Crystal, System, Functional, Perpendicular relaxation of the outermost lanthanum atoms away from the slab's central plane [Å], Perpendicular relaxation of the outermost nitrogen atoms away from the slab's central plane [Å]
B1 lanthanum nitride, "(210) facet, outermost layer LaN, subsurface LaN", r²SCAN, -0.12, -0.36